crystal, system, theory, remark, quadrupole coupling C_Q of ¹⁷O [MHz], field-gradient asymmetry η
amorphous InGaZnO4 (cooled at 3 K/ps), "O atom (bonded to 1 In, 1 Ga and 2 Zn; 3.14 Å from the defect) at an O vacancy holding two H (charge +2; as one H on metal and a hydroxyl; the missing O was bonded to 2 In, 1 Ga and 1 Zn; nearest metals Ga at 1.9 Å, Zn at 2.1 Å, In at 2.3 Å, In at 2.5 Å and Zn at 3.3 Å)", r2SCAN meta-GGA, such values missed their lab check; a learned potential made the glass, -3.47, 0.84